Simulation summary

rev-vdW-DF2 gives the band of the wag of NH2 bonded to Mo and Si (mixed with the twist of NH2 bonded to Mo and Si; one mode per cell) at the reacting site after the step Mo(CO)6 → Mo(CO)5* + CO on NH2/NH-terminated β-Si3N4(0001) (6.0 NH2 nm⁻², 6.0 NH nm⁻²) (cell covering 1.5 square nanometres) (remark: such values missed their lab check in r2SCAN+rVV10; the product may have lower forms) a wave number (harmonic) of 989 cm^-1.
r2SCAN+rVV10 gives a Cu adatom on Hf(0001) (remark: this method missed its lab check on metal adatoms; the slab's magnetism may be an artefact) a ΔE_ads from the free atom (negative = exothermic) of -3.965 eV.
r2SCAN predicts that a Ga atom (bonded to 4 O; 3.54 Å from the defect) at interstitial H (charge -1; as a hydroxyl; nearest metals In at 2.6 Å, Zn at 2.6 Å, Ga at 3.0 Å, Ga at 3.0 Å and Ga at 3.1 Å) in InGaZnO4 in a low-density amorphous state at 5.24 g/cm³ (remark: not checked against measurements; a learned potential made the glass; metals trap two of the electrons, and in HSE06 such forms are almost never as stable as charge +1; without the cell's charged background, about 0.2 eV higher per unit of positive charge; with the core hole its sign may differ) has a Ga 1s binding energy shift without final-state effects, relative to the Ga average in the defect-free film of -0.23 eV and a change in the atom's initial-state Ga 1s binding energy on introducing the defect of 0.01 eV.
PBE0-D3(BJ)//ωB97X-D3(BJ) predicts that electron-impact ion-pair formation from gas-phase La(OH)3 yielding La(OH)2⁺ and OH⁻ (remark: not checked against measurements) has an Eth (thermochemical, 0 K) of 8.39 eV.